First-principles data

Calculations on W2Mo3 (R-3m) (at 5 GPa) with PBE yield a density of states within about 0.2 eV of the Fermi level of 0.762 states/eV per atom.
With r²SCAN, we obtain for Li2F (P-3m1) a density of states within about 0.2 eV of the Fermi level of 0.122 states/eV per atom.